We ran HISS on F_i point defect near the interface of a-HfO<sub>2</sub> on a-InGaZn<sub>4</sub>O<sub>7</sub> (0.0 Å into the amorphous InGaZn4O7 from interface 1, bonded to 2 Hf + 1 Zn at charge -1, Fermi level at the VBM of amorphous InGaZn4O7, against F2 molecules) (remark: one site in one model; includes a wider rearrangement of the stack; not checked against measurements) and found that its formation energy (charge -1) is 0.24 eV. We ran HSE06 (relaxed in HSE06) on self-trapped holes (a peroxide at charge +2) in amorphous InGaZnO4 (cooled at 270 K/ps) (on atoms within a few Å of an O site at the top of the valence band, originally bonded to Zn at 1.94 Å, Zn at 1.99 Å, Zn at 2.00 Å, In at 2.22 Å, Fermi level at the conduction band minimum, against the perfect film) (remark: a learned potential made the glass; not checked against measurements, and a related check on crystals missed; one site in one model; includes a lasting rearrangement of the glass) and found that its formation energy (charge +1) is 1.59 eV. We ran rev-vdW-DF2 on CH<sub>2</sub> adsorbed on CH<sub>3</sub>-precovered Mo(321) with 7.2 CH<sub>3</sub> per nm² (1.11 nm² cell) (remark: this method missed its lab check on clean surfaces; the search may have missed a lower arrangement of the layer) and found that its formation energy (against CH4(g) and H2(g)) is 0.34 eV and its change in adsorption energy from the clean surface (positive if weaker) is 0.01 eV. We ran r2SCAN+rVV10//rev-vdW-DF2 on C<sub>2</sub>H<sub>5</sub> adsorbed on Rh(111) with an Cl precoverage of 6.0 nm⁻² (1.01 nm² cell) (remark: the same calculation in rev-vdW-DF2 missed its lab check on clean surfaces; the slab's lower magnetic state isn't used) and found that its formation energy (against CH4(g) and H2(g)) is 1.16 eV and its change in adsorption energy from the clean surface (positive if weaker) is 0.21 eV. When Mo((CH<sub>3</sub>)<sub>3</sub>CN)2/Mo<sub>5</sub>Si<sub>3</sub>(110) (Si-terminated) is calculated with r2SCAN+rVV10//rev-vdW-DF2 (remark: the same calculation in rev-vdW-DF2 missed its lab check), the formation energy (against Mo(s), CH4(g), NH3(g) and H2(g)) is 5.02 eV. We ran rev-vdW-DF2 on Al(CH3CH(CH2)CH3)2 adsorbed on Al/Cu-terminated θ-CuAl2(101) (remark: this method missed its lab check) and found that its formation energy (against Al(s), CH4(g) and H2(g)) is 4.04 eV. When the Si(CH<sub>3</sub>)(OC(CH<sub>3</sub>)(CHC(CH<sub>3</sub>)(O))) adsorbate on the (111) surface of platinum is calculated with rev-vdW-DF2 (remark: this method missed its lab check), the formation energy (against CH4(g), SiH4(g), H2O(g) and H2(g)) is 1.87 eV. When atomic H adsorbed on Al/Co-terminated CoAl(110) precovered with 7.7 Cl per nm² (0.91 nm² cell) is calculated with RPBE//rev-vdW-DF2 (remark: the same calculation in rev-vdW-DF2 missed its lab check on clean surfaces), the formation energy (against H2(g)) is -0.34 eV and the change in adsorption energy from the clean surface (positive if weaker) is 0.26 eV. When AlClF adsorbed on Al-terminated D023-ZrAl3(110) is calculated with r2SCAN+rVV10//rev-vdW-DF2 (remark: the same calculation in rev-vdW-DF2 missed its lab check), the formation energy (against Al(s), HCl(g), HF(g) and H2(g)) is -3.81 eV. We ran r2SCAN+rVV10//rev-vdW-DF2 on CH<sub>3</sub>CHOH adsorbed on CO-precovered Ru(0001) with 9.8 CO per nm² (1.02 nm² cell) (remark: the same calculation in rev-vdW-DF2 missed its lab check on clean surfaces; includes a transfer of charge that depends on the cell, and is probably overstated) and found that its formation energy (against CH4(g), H2O(g) and H2(g)) is 1.51 eV. When an extra oxygen atom in an interstitial position near the boundary between HfO<sub>2</sub> (amorphous) and WS<sub>2</sub> (monolayer) (0.1 Å into the monolayer WS2 from interface 1, bonded to 1 S at charge 0, bonded to 1 H + 1 Hf at charge -2, Fermi level at the VBM of monolayer WS2, against O2 molecules) is calculated with HISS (remark: one site in one model; the defect moves or rebonds away from this site; not checked against measurements), the formation energy (charge -2) is 1.77 eV. We ran rev-vdW-DF2 on Al(CH3)2Cp adsorbed on Al/Ru-terminated RuAl(110) (remark: this method missed its lab check; an adsorbate's ring lies on the surface, and has nearly left its metal; some starts fell apart, so it may be short-lived) and found that its formation energy (against Al(CH3)2Cp(g)) is -3.04 eV and its formation energy (against Al(s), CH4(g) and H2(g)) is 4.00 eV. We ran r2SCAN on a substitutional H on an O site in amorphous indium magnesium oxide (In/Mg = 5/1) (mean over sites, Fermi level at the conduction band minimum, against ½O2 and ½H2) (remark: a learned potential made the glass; not checked against measurements) and found that its formation energy (charge +1) is 2.77 eV. We ran HSE06 on interstitial H near the Si(111)/Si<sub>3</sub>N<sub>4</sub> interface (1.3 Å into the amorphous Si3N4 from interface 2, bonded to 1 N at charge +1, bonded to 1 N at charge -1, Fermi level at the VBM of Si, against H2 molecules) (remark: one site in one model; not checked against measurements) and found that its formation energy (charge +1) is -0.33 eV. When V_O defect in the interface region of HfO<sub>2</sub> on Ge(001) (1.2 Å into the amorphous HfO2 from interface 1, the upper (001) face of Ge against HfO2, at a site bonded to 1 Ge + 1 Hf, Fermi level at the VBM of Ge, against O2 molecules) is calculated with r2SCAN (remark: one site in one model; not checked against measurements), the formation energy (charge 0) is 2.94 eV. We ran rev-vdW-DF2 on adsorbed SiN(CH<sub>3</sub>)<sub>2</sub> on Co/Si-terminated CoSi<sub>2</sub>(110) (remark: this method missed its lab check) and found that its formation energy (against CH4(g), NH3(g), SiH4(g) and H2(g)) is 0.37 eV. We ran HISS on a Si vacancy near the interface of nitrided SiO2 on the polar faces of 4H-SiC (3.8 Å into the 4H-SiC from interface 2, the C face, (000-1), of 4H-SiC against nitrided SiO2, at a site bonded to 4 C, Fermi level at the VBM of 4H-SiC, against Si) (remark: one site in one model; the defect moves or rebonds away from this site; not checked against measurements) and found that its formation energy (charge 0) is 7.98 eV. We ran HSE06+D3(BJ) on an O vacancy near the interface of amorphous Al2O3 on monolayer MoS2 (3.7 Å into the amorphous Al2O3 from interface 1, at a site bonded to 3 Al, Fermi level at the VBM of monolayer MoS2, against O2 molecules) (remark: one site in one model; not converged with the cell's size; not checked against measurements) and found that its formation energy (charge +1) is 4.36 eV. We ran r2SCAN+rVV10//rev-vdW-DF2 on atomic Al adsorbed on Al/Ir-terminated IrAl(110) precovered with 7.8 Cl per nm² (1.02 nm² cell) (remark: the same calculation in rev-vdW-DF2 missed its lab check on clean surfaces; the surface itself rearranges; the layer rearranges into a higher form than its reference, and a lower one may exist; an adsorbed state may be short-lived) and found that its formation energy (against Al(s)) is 1.16 eV and its change in adsorption energy from the clean surface (positive if weaker) is 2.07 eV. When atomic Ti coadsorbed with a pre-existing Al(CH<sub>3</sub>) adlayer (5.7 nm⁻²) on Al-terminated Al<sub>3</sub>Ti(110) (1.4 nm² cell) is calculated with optB88-vdW//rev-vdW-DF2 (remark: the same calculation in rev-vdW-DF2 missed its lab check on clean surfaces; the layer rearranges into a lower form than its reference; the search may have missed a lower arrangement of the layer), the formation energy (against Ti(s)) is -0.10 eV and the change in adsorption energy from the clean surface (positive if weaker) is -0.89 eV. We ran r2SCAN+rVV10//rev-vdW-DF2 on cyclo[CH<sub>2</sub>CH<sub>2</sub>CH<sub>2</sub>CHCHCH] adsorbed on Si/Ti-terminated C54-TiSi<sub>2</sub>(131) (axes a < b < c) (remark: the same calculation in rev-vdW-DF2 missed its lab check) and found that its formation energy (against CH4(g) and H2(g)) is 5.06 eV. When interstitial O at the interface between SiO<sub>2</sub> and Si<sub>0.75</sub>Ge<sub>0.25</sub>(001) strained to the Si lattice (1.8 Å into the Si0.75Ge0.25 from interface 1, bonded to 2 Si at charge 0, bonded to 2 Si at charge -2, Fermi level at the VBM of Si0.75Ge0.25, against O2 molecules) is calculated with HISS (remark: one site in one model; the defect moves or rebonds away from this site; not checked against measurements), the formation energy (charge 0) is -4.07 eV. We ran r2SCAN on Hf at the Si site near the interface of orthorhombic Hf<sub>0.5</sub>Zr<sub>0.5</sub>O<sub>2</sub>(100) on a-SiO<sub>2</sub> (1.2 Å into the amorphous SiO2 from interface 2, at a site bonded to 4 O, Fermi level at the VBM of orthorhombic Hf0.5Zr0.5O2, against hcp Hf and Si) (remark: one site in one model; its rebonding leaves an atom further out short of a bond; not checked against measurements) and found that its formation energy (charge +2) is -2.60 eV and its formation energy (charge +1) is -2.15 eV. We ran RPBE//rev-vdW-DF2 on SiH<sub>3</sub>SiH<sub>2</sub> on Si-terminated TaSi<sub>2</sub>(10-12) with 11.8 preadsorbed Si atoms per nm² (1.53 nm² cell) (remark: the same calculation in rev-vdW-DF2 missed its lab check on clean surfaces) and found that its formation energy (against SiH4(g) and H2(g)) is -0.39 eV. When MoBr on Si-terminated Mo<sub>3</sub>Si(110) with 17.7 preadsorbed Si atoms per nm² (1.35 nm² cell) is calculated with RPBE//rev-vdW-DF2 (remark: the same calculation in rev-vdW-DF2 missed its lab check on clean surfaces; the surface itself rearranges; an adsorbed state may be short-lived; the search may have missed a lower arrangement of the layer), the formation energy (against Mo(s), HBr(g) and H2(g)) is -1.10 eV and the change in adsorption energy from the clean surface (positive if weaker) is -0.34 eV. When an O vacancy holding one H in amorphous In-Si oxide (In:Si = 14:1) (mean over sites, Fermi level at the conduction band minimum, against ½O2 and ½H2) is calculated with HSE06 (remark: a learned potential made the glass; not checked against measurements; some of its traps are shallow in r2SCAN, and may ionise in a larger cell; at some sites another trap is over 1 eV lower), the formation energy (charge -1) is 4.90 eV. When atomic H adsorbed on Si-terminated PtSi(011) (axes b < a < c) precovered with 7.6 Pt per nm² (1.58 nm² cell) is calculated with RPBE//rev-vdW-DF2 (remark: the same calculation in rev-vdW-DF2 missed its lab check on clean surfaces; the surface itself rearranges; the layer rearranges into a lower form than its reference), the formation energy (against H2(g)) is -0.52 eV and the change in adsorption energy from the clean surface (positive if weaker) is 0.07 eV. When cyclo-[CH<sub>2</sub>CH<sub>2</sub>CH<sub>2</sub>CH<sub>2</sub>CH] on Al-terminated Ni<sub>2</sub>Al<sub>3</sub>(10-11) is calculated with RPBE//rev-vdW-DF2 (remark: the same calculation in rev-vdW-DF2 missed its lab check), the formation energy (against CH4(g) and H2(g)) is 4.39 eV. When COOH on acac-precovered Ir(111) (1.9 acac/nm²) (1.61 nm² cell, acac: acetylacetonate) is calculated with RPBE//rev-vdW-DF2 (remark: the same calculation in rev-vdW-DF2 missed its lab check on clean surfaces), the formation energy (against H2O(g), CH4(g) and H2(g)) is 1.79 eV. When interstitial O in amorphous In-Ga-Zn oxide (In:Ga:Zn = 3:2:1) (at a site where it rests at charge 0 as a peroxide ion, with O bonded to In at 2.28 Å, In at 2.43 Å, In at 2.49 Å, and O bonded to In at 2.14 Å, In at 2.20 Å, In at 2.43 Å, Fermi level at the conduction band minimum, against ½O2) is calculated with HSE06 (relaxed in HSE06) (remark: a learned potential made the glass; not checked against measurements, and a related check on crystals missed; one site in one model), the formation energy (charge 0) is 1.23 eV and the formation energy (charge -2) is -1.58 eV. We ran r2SCAN+rVV10//rev-vdW-DF2 on adsorbed SiH<sub>3</sub>SiH<sub>2</sub> on tetragonal MoSi<sub>2</sub>(112) (Si termination, 4.8 Cl/nm² preadsorbed) (1.24 nm² cell) (remark: the same calculation in rev-vdW-DF2 missed its lab check on clean surfaces; the surface itself rearranges; the layer rearranges into a higher form than its reference, and a lower one may exist) and found that its formation energy (against SiH4(g) and H2(g)) is -0.40 eV and its change in adsorption energy from the clean surface (positive if weaker) is 0.56 eV. When F on O's site in amorphous In-Ga oxide (In:Ga = 1:5) (at an O site originally bonded to Ga at 1.84 Å, Ga at 1.87 Å, In at 2.09 Å, Fermi level at the conduction band minimum, against ½F2 and ½O2) is calculated with HISS (remark: a learned potential made the glass; not checked against measurements; one site in one model; includes a lasting rearrangement of the glass), the formation energy (charge +1) is -0.55 eV.